Calculated properties

## orthorhombic Na2LiAlAs2 (space group #64)
r²SCAN results
DOS effective mass md* of the conduction band: 0.49 m_e
Nc at 300 K: 8.7e+18 per cm³
ΔE to next CB: 0.04 eV
effective hole mass: 0.66 m_e
valence-band density-of-states effective mass: 2.4 m_e
Nv at 300 K: 9.5e+19 per cm³

## SrGeMoO5 (space group C2/c)
r2SCAN+U results
DOS effective mass md* of the conduction band: 7.8 m_e
Nc at 300 K: 5.4e+20 per cm³
E(next same-spin CB) − E(lowest CB): 0.00 eV
effective hole mass: 0.80 m_e
valence-band density-of-states effective mass: 6.2 m_e
Nv at 300 K: 3.9e+20 per cm³